Simulation summary

- LaTe3 (Cmcm): PBEsol+SOC unscreened plasma frequency 5.4 eV, rms Fermi velocity 1.27 ×10⁶ m/s, electronic density of states N(EF) for both spin directions 0.22 per eV per atom, electron-phonon coupling strength 0.49, transport EPC parameter 0.75, λtr-weighted median phonon energy 9.9 meV
- AsTe (Fm-3m): PBEsol+SOC unscreened plasma frequency 11.1 eV, rms Fermi velocity 1.54 ×10⁶ m/s, logarithmic moment ωln of the Eliashberg function 11 meV, α²F(ω)/ω-weighted RMS phonon energy 12 meV, λ⟨ω²⟩ 140 meV², phonon energy at which the cumulative electron-phonon coupling λ(ω) reaches half its total 12 meV
- ZrRh4Zn2Al (P4/mmm): r2SCAN meta-GGA unscreened plasma frequency 4.0 eV, rms Fermi velocity 0.59 ×10⁶ m/s, electronic density of states N(EF) for both spin directions 0.25 per eV per atom, electron-phonon coupling strength 0.12, transport EPC parameter 0.13, λtr-weighted median phonon energy 17 meV
- Pd8In2Se (P4/mmm): r2SCAN meta-GGA plasma frequency along the a axis 3.0 eV, ωp (E ∥ c) 2.8 eV
- Zr2CSb (P63/mmc): r2SCAN meta-GGA unscreened plasma frequency 4.8 eV, rms Fermi velocity 0.57 ×10⁶ m/s, electronic density of states N(EF) for both spin directions 0.49 per eV per atom, electron-phonon coupling strength 0.58, transport EPC parameter 0.59, λtr-weighted median phonon energy 18 meV
- TmNiGe3 (Cmmm): r2SCAN meta-GGA plasma frequency along the a axis 5.1 eV, ωp (E ∥ b) 2.6 eV, ωp (E ∥ c) 4.8 eV
- FeCo (Fd-3m): DFT (PBEsol) majority-spin plasma energy 5.4 eV, majority-spin electronic density of states N_↑(EF) 0.16 per eV per atom, λep for majority-spin carriers 0.081, majority-spin transport electron-phonon coupling constant 0.077, Drude plasma energy ħω_p in the minority-spin channel 3.9 eV, minority-spin DOS at EF 0.87 per eV per atom
- YNiGa (Pnma): r2SCAN meta-GGA plasma frequency along the a axis 3.6 eV, ωp (E ∥ b) 4.0 eV, ωp (E ∥ c) 2.9 eV
- Mo3S4 (R-3): r2SCAN meta-GGA unscreened plasma frequency 1.7 eV, rms Fermi velocity 0.18 ×10⁶ m/s, logarithmic moment ωln of the Eliashberg function 15 meV, α²F(ω)/ω-weighted RMS phonon energy 20 meV, λ⟨ω²⟩ 560 meV², phonon energy at which the cumulative electron-phonon coupling λ(ω) reaches half its total 15 meV
- Ti2Ge (P-62m): r2SCAN meta-GGA unscreened plasma frequency 2.7 eV, rms Fermi velocity 0.29 ×10⁶ m/s, logarithmic moment ωln of the Eliashberg function 24 meV, α²F(ω)/ω-weighted RMS phonon energy 27 meV, λ⟨ω²⟩ 170 meV², phonon energy at which the cumulative electron-phonon coupling λ(ω) reaches half its total 27 meV
- NbNiAs (Pnma): r2SCAN meta-GGA plasma frequency along the a axis 2.1 eV, ωp (E ∥ b) 1.9 eV, ωp (E ∥ c) 2.1 eV
- La5BiTe4 (I4/mmm): r2SCAN meta-GGA plasma frequency along the a axis 4.3 eV, ωp (E ∥ c) 3.9 eV
- ThRhSn (P-62m): r2SCAN meta-GGA unscreened plasma frequency 2.1 eV, rms Fermi velocity 0.42 ×10⁶ m/s, electronic density of states N(EF) for both spin directions 0.23 per eV per atom, electron-phonon coupling strength 0.20, transport EPC parameter 0.19, λtr-weighted median phonon energy 9.6 meV
- Mn2Au (I4/mmm): DFT (PBEsol) plasma energy of the carriers of each spin 2.6 eV, per-spin electronic density of states D(EF) 0.19 per eV per atom, electron-phonon coupling strength for carriers of either spin 0.19, transport electron-phonon coupling constant for each spin channel 0.21
- Ba2CuAu (Pmc21): r2SCAN meta-GGA unscreened plasma frequency 2.4 eV, rms Fermi velocity 0.33 ×10⁶ m/s, electronic density of states N(EF) for both spin directions 0.65 per eV per atom, electron-phonon coupling strength 0.35, transport EPC parameter 0.35, λtr-weighted median phonon energy 7.2 meV
- PaPt3 (P63/mmc): PBEsol+SOC unscreened plasma frequency 3.1 eV, rms Fermi velocity 0.36 ×10⁶ m/s, electronic density of states N(EF) for both spin directions 0.50 per eV per atom, electron-phonon coupling strength 0.30, transport EPC parameter 0.29, λtr-weighted median phonon energy 9.8 meV
- DyPtSi (Pnma): r2SCAN meta-GGA plasma frequency along the a axis 3.5 eV, ωp (E ∥ b) 5.1 eV, ωp (E ∥ c) 3.8 eV
- SrPtSi (P213): PBEsol+SOC unscreened plasma frequency 2.5 eV, rms Fermi velocity 0.54 ×10⁶ m/s, electronic density of states N(EF) for both spin directions 0.19 per eV per atom, electron-phonon coupling strength 0.17, transport EPC parameter 0.16, λtr-weighted median phonon energy 13 meV
- ScAg4 (I4/m): r2SCAN meta-GGA unscreened plasma frequency 4.4 eV, rms Fermi velocity 0.59 ×10⁶ m/s, electronic density of states N(EF) for both spin directions 0.38 per eV per atom, electron-phonon coupling strength 0.16, transport EPC parameter 0.17, λtr-weighted median phonon energy 13 meV
- ZrTaN (P4/nmm): r2SCAN meta-GGA plasma frequency along the a axis 5.6 eV, ωp (E ∥ c) 4.6 eV
- Y2PdPt3Al2 (P3m1): PBEsol+SOC plasma frequency along the a axis 4.7 eV, ωp (E ∥ c) 3.2 eV
- orthorhombic ruthenium diboride: r2SCAN meta-GGA unscreened plasma frequency 3.6 eV, rms Fermi velocity 0.50 ×10⁶ m/s, logarithmic moment ωln of the Eliashberg function 30 meV, α²F(ω)/ω-weighted RMS phonon energy 44 meV, λ⟨ω²⟩ 770 meV², phonon energy at which the cumulative electron-phonon coupling λ(ω) reaches half its total 25 meV
- MoNi3 (Pmmn): r2SCAN meta-GGA unscreened plasma frequency 3.9 eV, rms Fermi velocity 0.29 ×10⁶ m/s, electronic density of states N(EF) for both spin directions 0.81 per eV per atom, electron-phonon coupling strength 0.32, transport EPC parameter 0.32, λtr-weighted median phonon energy 23 meV
- Hf2Al (I4/mcm): r2SCAN meta-GGA unscreened plasma frequency 3.7 eV, rms Fermi velocity 0.34 ×10⁶ m/s, electronic density of states N(EF) for both spin directions 0.92 per eV per atom, electron-phonon coupling strength 0.55, transport EPC parameter 0.61, λtr-weighted median phonon energy 11 meV
- holmium tritelluride (Cmcm): r2SCAN meta-GGA plasma frequency along the a axis 7.2 eV, ωp (E ∥ b) 0.41 eV, ωp (E ∥ c) 7.4 eV
- beta-niobium monohydride: r2SCAN meta-GGA plasma frequency along the a axis 5.5 eV, ωp (E ∥ b) 6.0 eV, ωp (E ∥ c) 5.8 eV
- HfGa2 (I41/amd): r2SCAN meta-GGA unscreened plasma frequency 4.2 eV, rms Fermi velocity 0.63 ×10⁶ m/s, logarithmic moment ωln of the Eliashberg function 14 meV, α²F(ω)/ω-weighted RMS phonon energy 17 meV, λ⟨ω²⟩ 96 meV², phonon energy at which the cumulative electron-phonon coupling λ(ω) reaches half its total 14 meV
- CaPdZnSi2 (I-4m2): r2SCAN meta-GGA unscreened plasma frequency 5.2 eV, rms Fermi velocity 0.83 ×10⁶ m/s, electronic density of states N(EF) for both spin directions 0.26 per eV per atom, electron-phonon coupling strength 0.26, transport EPC parameter 0.28, λtr-weighted median phonon energy 15 meV
- YHg3 (P63/mmc): PBEsol+SOC unscreened plasma frequency 4.8 eV, rms Fermi velocity 0.63 ×10⁶ m/s, logarithmic moment ωln of the Eliashberg function 6.7 meV, α²F(ω)/ω-weighted RMS phonon energy 8.9 meV, λ⟨ω²⟩ 48 meV², phonon energy at which the cumulative electron-phonon coupling λ(ω) reaches half its total 6.4 meV
- LiTbCu2P2 (P-3m1): r2SCAN meta-GGA plasma frequency along the a axis 1.9 eV, ωp (E ∥ c) 2.1 eV
- Ca2MgPt2 (Immm): r2SCAN meta-GGA unscreened plasma frequency 5.0 eV, rms Fermi velocity 0.71 ×10⁶ m/s, logarithmic moment ωln of the Eliashberg function 13 meV, α²F(ω)/ω-weighted RMS phonon energy 17 meV, λ⟨ω²⟩ 65 meV², phonon energy at which the cumulative electron-phonon coupling λ(ω) reaches half its total 13 meV
- LuZnSn2 (P4/nmm): PBEsol+SOC unscreened plasma frequency 5.2 eV, rms Fermi velocity 0.74 ×10⁶ m/s, logarithmic moment ωln of the Eliashberg function 8.1 meV, α²F(ω)/ω-weighted RMS phonon energy 11 meV, λ⟨ω²⟩ 73 meV², phonon energy at which the cumulative electron-phonon coupling λ(ω) reaches half its total 9.5 meV